Task: estimate the LDA result for a 5-layer stack of WSe2 in AbA CaC BcB CbC BaB stacking (sites lettered from the bottom, anions in capitals) (remark: not checked against measurements).
Answer: difference in mean electrostatic potential at the atomic sites (layer 2 minus layer 1, counted from the bottom) 77.8 mV, difference in mean electrostatic potential at the atomic sites (layer 3 minus layer 2, counted from the bottom) 64.3 mV, difference in mean electrostatic potential at the atomic sites (layer 4 minus layer 3, counted from the bottom) 0.0 mV and difference in mean electrostatic potential at the atomic sites (layer 5 minus layer 4, counted from the bottom) -76.7 mV